Calculated properties

Pb8Zn(BO3)6 (R-3), at 300 K by DFT-r2SCAN => lattice thermal conductivity within one 100 nm grain (a) 0.73 W/(m K), lattice thermal conductivity within one 100 nm grain (b) 0.73 W/(m K), lattice thermal conductivity within one 100 nm grain (c) 0.58 W/(m K)
swedenborgite NaBe4SbO7, free carriers (electrons) by r2SCAN+SOC => highest power factor over relaxation time (with a coefficient of at least 100 microvolt per K, 300 K) 6.5 ×10¹⁰ W/(m K² s)
Ruddlesden–Popper NaPrTiO4, valence-band holes by DFT-HSE06 => highest power factor over relaxation time (300 K) 21 ×10¹⁰ W/(m K² s), highest power factor over relaxation time (600 K) 45 ×10¹⁰ W/(m K² s), highest power factor over relaxation time (900 K) 58 ×10¹⁰ W/(m K² s)
TbH2Br (R-3m) by r2SCAN+rVV10 => rms displacement at 298 K (Tb, c) 0.092 Å, rms displacement at 298 K (Tb, perpendicular to c) 0.073 Å, rms displacement at 298 K (H, c) 0.167 Å, rms displacement at 298 K (H, perpendicular to c) 0.142 Å, rms displacement at 298 K (Br, c) 0.096 Å, rms displacement at 298 K (Br, perpendicular to c) 0.099 Å